Calculated properties

| Formula | Symmetry | Functional | Result |
|---|---|---|---|
| Mn$_2$Ir$_5$GeB$_2$ | P4/mbm | r2SCAN | electrons per atom (filled shells, Ge 4p) 2.9; band centre from the Fermi level (filled shells, Ge 4p) -5.66 eV; electrons per atom (filled shells, B 2p) 2.6; band centre from the Fermi level (filled shells, B 2p) -5.94 eV |
| Ti$_2$IrB$_2$ | P4/mbm | r2SCAN | states at the Fermi level per eV per atom of its element (Ti 3d) 0.69; states at the Fermi level per eV per atom of its element (Ir 5d) 0.38; states at the Fermi level per eV per atom of its element (B 2p) 0.095 |
| YAuSnS$_3$ | Pnma | r2SCAN | volume 24.1 Å³/atom |
| Hg$_3$OCl$_4$ | P2$_1$3 | r2SCAN | bulk over shear modulus 2.84; longitudinal sound speed 2.26 km/s; transverse sound speed 1.11 km/s; mean sound speed 1.25 km/s; Debye temperature 126 K; minimum lattice thermal conductivity 0.29 W/(m K) |
| AcMg$_3$P$_3$ | R-3 | r2SCAN+rVV10 | nearest neighbours (Mg–P) 2.56 Å; nearest neighbours (Ac–P) 3.09 Å |
| WMoNiRu | Pmmm | r2SCAN | quadrupole coupling size (Ru) 31.6 MHz; highest NQR line (Ru) 9.49 MHz |
| Mg14ZnGa | P-6m2 | r2SCAN | mean Bader charge (Zn) -2.92 e; mean Bader charge (Ga) -2.75 e |
| TiNb3C2As2 | P3m1 | r2SCAN | shear modulus 135 GPa; Young's modulus 332 GPa; Poisson ratio 0.23; density 7.38 g/cm³; hydrostatic bulk modulus 208 GPa; universal anisotropy index 0.26 |
| Hf5ZrAl3 | P63/mcm | r2SCAN | field gradient Vzz (Zr) 2.85 ×10²¹ V/m²; field gradient's asymmetry (Zr) 0.00; quadrupole coupling size (Zr) 12.1 MHz; highest NQR line (Zr) 3.64 MHz; field gradient Vzz (Al) 0.70 ×10²¹ V/m²; field gradient's asymmetry (Al) 0.40 |
| HfNb$_2$Re$_3$ | P4/mmm | r2SCAN | reflectance (450 nm) 51 %; reflectance (550 nm) 56 %; reflectance (633 nm) 56 %; reflectance (650 nm) 57 % |
| Sr$_3$AuIn$_3$ | C2/m | r2SCAN | nearest neighbours (Au–In) 2.85 Å; nearest neighbours (In–In) 3.08 Å; nearest neighbours (Sr–Au) 3.27 Å; nearest neighbours (Sr–In) 3.45 Å |
| Fe(SeO$_3$)F | P2$_1$/c | r2SCAN+U | gap slope with pressure 7.7 meV/GPa; calculated gap slope with log volume -0.50 eV; log moment slope with log volume 0.02; hydrostatic bulk modulus 64.0 GPa |